compound  space group  method  remark  formation energy [eV per atom]  observed
SbSeBr  P3m1  PET-OMat-S+D3(BJ) (machine-learned potential)  -  -0.5  -
NbMo2SiN2  P4mm  TM  -  -0.3  -
Rh3Ag2Cu2  I4mm  TPSS  doubtful: it includes the strain energy of another functional's geometry  0.1  -
GeSn2S3Se3  R3  HSE06 hybrid DFT  doubtful: it includes the strain energy of another functional's geometry  -0.3  -
NaLiCa2I6  R3  vdW-DF2  doubtful: it includes the strain energy of another functional's geometry  -1.8  -
Ti3NbMn4  Fmmm  r2SCAN+rVV10  -  -0.1  -
V12Sn2SiGe  Fm-3  PET-OMat-S (machine-learned potential)  -  -0.2  -
Sc2CoNiZn2  Pmma  PET-OMat-S (machine-learned potential)  -  -0.4  -
Be2SnPbP4  I-4  r2SCAN meta-GGA  -  -0.2  -
Bi3O4I  P4/mmm  HSE06 hybrid DFT  -  -1.1  -
Ir7Ni  Fm-3m  SCAN+rVV10  -  0.0  -
Na2TeO4  I4/mmm  SevenNet-0 (machine-learned potential)  -  -1.4  Na2TeO4 (phase not stated): formation enthalpy = -313 kcal/mol (298 K)
Cu7Fe  I4/mmm  optB88-vdW  doubtful: it includes the strain energy of another functional's geometry  0.1  -
Ti6AlPb  P-6m2  WC  doubtful: it includes the strain energy of another functional's geometry  -0.2  -
Sr2ZrSnO6  Pmm2  HSE06 hybrid DFT  doubtful: it includes the strain energy of another functional's geometry  -2.8  -
Ti2CoVSi2  R3m  DFT (PBEsol)  -  -0.5  -
MgCd2SnSe4  Imm2  rev-vdW-DF2  -  -0.4  -
NaMoF6  Fm-3m  BLYP  doubtful: it includes the strain energy of another functional's geometry  -2.9  -
HfTiSe2Te2  Cm  rVV10  -  -0.9  -
W3Ti2Si2C7  R3m  r2SCAN-L  doubtful: it includes the strain energy of another functional's geometry  0.1  -
CaNiSi2  Cmmm  HSE06 hybrid DFT  -  -0.6  -
Sn2SSe3  Pmm2  r2SCAN+rVV10  -  -0.2  -
InAl2B2As5  R3m  PET-OMat-S (machine-learned potential)  -  0.0  -
In2AlNAs2  P-3m1  HSE06 hybrid DFT  doubtful: it includes the strain energy of another functional's geometry  0.1  -